DFT results

Compound & Space group & Method & Calculated least direct gap [eV] \\
\hline
B$_{3}$ON$_{2}$F & Cc, No. 9 & HSE06 hybrid DFT & 6.16 \\